Q: What does HSEsol give for the (001) facet of RbZnI₃ (C2/m, No. 12) (17.5 Å film)?
A: The theoretical band gap is 4.25 eV.

Q: What does optB88-vdW give for TiMo (Pmmn)?
A: The density of states within about 0.4 eV of the Fermi level is 1.039 states/eV per atom.

Task: estimate the DFT-HSE06 result for the neutral point defect V_O (2-fold site) in MgC₂O₄ (P2₁/c, No. 14) (28-atom cell, from the pure elements) (remark: doubtful: it includes the strain energy of another functional's geometry).
Answer: defect formation energy 5.00 eV

Q: What does r2SCAN+rVV10 give for a 2D sheet of Sn₂Pt₂SSe₇ (Cm, No. 8) (1 layer)?
A: The cleavage energy is 0.32 J/m².

Q: What does DFT-r2SCAN give for the (110) facet of ordered CdS₀.₅Se₀.₅ (I4₁/amd, No. 141) (5.9 Å film)?
A: The density of states within about 0.2 eV of the Fermi level is 0.255 states/eV per atom.

Task: estimate the DFT (LDA) result for Ga2Se3 (C2/m).
Answer: theoretical widest gap near the Fermi level 0.956 eV and theoretical gap between filled and empty levels 0.956 eV
Measurements on Ga2Se3 (β, Cc) find a band gap of 1.96 eV (300 K, indirect, electroabsorption).

Q: What does DFT-HSE06 give for Co₂AlSi (P2₁, No. 4) (remark: doubtful: it includes the strain energy of another functional's geometry)?
A: The energy of mixing from CoSi and CoAl in the P213 structure is -160.7 meV/atom.

Q: What does DFT-HSE06 give for the (112̄0) facet of Ge₂Si₇C (R3m, No. 160) (3.7 Å film) (remark: doubtful)?
A: The electron affinity is 4.50 eV.

Task: estimate the HSEsol result for the (010) facet of IrSiTe (P2₁/c, No. 14) (9.4 Å film).
Answer: theoretical band gap 0.40 eV

Q: What does DFT-HSE06 give for TiSb (P2₁3, No. 198)?
A: The theoretical band gap is 0.00 eV.

Q: What does DFT-r2SCAN give for the neutral point defect Ir_W in W₂Ir₉Pd (P4/mmm, No. 123) (48-atom cell, from the pure elements)?
A: The defect formation energy is 1.81 eV.

Task: estimate the MACE-MPA-0 (machine-learned potential) result for the (110) facet of RhPd₄Ni₄ (I4/mmm, No. 139) (11.2 Å film).
Answer: surface energy 1.60 J/m²

Task: estimate the DFT-r2SCAN result for MgYAu₂ (P4/mmm, No. 123).
Answer: density of states within about 0.4 eV of the Fermi level 0.467 states/eV per atom, shear modulus (Hill average) 33.30 GPa, Young's modulus (Hill average) 88.57 GPa, elastic constant C11 117.7 GPa, elastic constant C12 59.18 GPa and elastic constant C13 75.19 GPa

Q: What does DFT-r2SCAN give for the (112̄0) facet of α-MoB₂ (7.5 Å film)?
A: The mean distance to the nearest neighbour is 1.940 Å, the distance between the film's outermost nuclei is 6.159 Å and the shortest distance between two atoms is 1.684 Å.

Task: estimate the DFT-PBEsol result for the (010) facet of Cr₂Ag₂SbS₆ (C2/m, No. 12) (5.4 Å film).
Answer: ionization potential 5.11 eV

Q: What does DFT-HSE06 give for the (100) surface of V10Mn (C2/m) (6.9 Å film)?
A: The work function is 3.88 eV.

Q: What does DFT-HSE06 give for Hf₂Ta₃Si₄ (P2₁/c, No. 14)?
A: The density of states within about 0.4 eV of the Fermi level is 0.283 states/eV per atom.

Q: What does MACE-MPA-0 (machine-learned potential) give for a neutral Ga vacancy (site 2 of 2) in Sc3InGa2N6 (Amm2) (24-atom cell, from the pure elements)?
A: The defect formation energy is 2.71 eV.

Q: What does HLE16 give for a 2D sheet of HgGaTeI (remark: doubtful)?
A: The ionization potential is 6.68 eV.

Q: What does DFT-HSE06 give for the point defect Pt_Ir in CaIrO₃ (P6₃22, No. 182) (1 in 6) (remark: doubtful: it includes the strain energy of another functional's geometry)?
A: The substitution energy is 0.08 eV.

Q: What does DFT-PBEsol give for the neutral point defect V_Sr in SrAl₂Se₂Te₂ (Cccm, No. 66) (28-atom cell) (remark: doubtful: the moment doesn't fit the electron count, so bands are partly filled on this k-mesh)?
A: The theoretical widest gap near the Fermi level is 1.757 eV and the theoretical gap between filled and empty levels is 0.000 eV.

Q: What does PBE0-1/3 give for the neutral point defect V_In in ScInAl₂N₄ (Pmm2, No. 25) (32-atom cell) (remark: doubtful: the run may have ended in a false, metastable or unconverged electronic or spin state)?
A: The theoretical widest gap near the Fermi level is 1.868 eV and the theoretical gap between filled and empty levels is 0.000 eV.

Q: What does DFT-r2SCAN give for the point defect Au_Pd (site 2 of 2) in CaPd₆In₆ (Immm, No. 71) (16.7% Au)?
A: The density of states within about 0.4 eV of the Fermi level is 0.466 states/eV per atom.

Q: What does MACE-MPA-0 (machine-learned potential) give for Cu₃GeO₄ (Pmn2₁, No. 31)?
A: The volume is 12.0 Å³ per atom.